Simulation summary

* shorted MFM stack of RuAl(110)/o-Hf₀.₅Zr₀.₅O₂(001) (Pca21)/RuAl(110), 6-cation-plane slab with ordered cations, RuAl in the CsCl structure epitaxially strained to the slab, atomically abrupt contacts, no domain walls, zero of polarization at cubic fluorite: RPBE on r²SCAN+rVV10 geometries (remark: the same calculation in r2SCAN+rVV10 missed its lab check; the film is so thin that its interfaces distort its middle; includes any change in the interface's bonding) Φn(P away from electrode) − Φn(P toward electrode) 0.08 eV
* short-circuited Mo(110)/Hf₀.₅Zr₀.₅O₂(001)/Mo(110) capacitor with a polar Pca2_1 film, single-domain ordered-alloy slab with 8 cation planes, bcc molybdenum strained to fit it, atomically abrupt interfaces, polarization measured from the cubic fluorite structure: TASK on r²SCAN+rVV10 geometries (remark: the same calculation in r2SCAN+rVV10 missed its lab check; includes any change in the interface's bonding) Φn(P away from electrode) − Φn(P toward electrode) 0.22 eV